When GdBr2I in Cmcm is calculated with DFT-r2SCAN, the cell volume per atom is 33.5 Å³/atom. We ran rSCAN on Ta4VC2N3 in P3m1 and found that its heat of formation is -0.94 eV atom⁻¹.